amorphous InGaZnO4 generated with a cooling rate of 3 K/ps, O atom (bonded to 1 In, 1 Ga and 1 Zn at 1.82 to 2.09 Å), defect-free quenched configuration #5 | r²SCAN with semicore states (remark: such values missed their lab check; a learned potential made the glass) | ¹⁷O NMR quadrupolar coupling parameter C_Q 5.73 MHz